DFT results

Calculations on Zn on Ga's site next to a vacancy of As in zinc-blende GaAs in F-43m (charge +1, spin 1/2, about Cs symmetry, nucleus: As with 4 Ga at 2.45 to 2.47 Å, 2.45 Å from the atom with the most spin) with DD-PBE0 on HSE06 geometries (remark: this charge is never the stable one; the isotropic part lacks core polarization) yield an A_iso(⁷⁵As) of 29.7 MHz and an axial component T of the As-75 hyperfine tensor (A∥ = a_iso + 2T) of 14.4 MHz.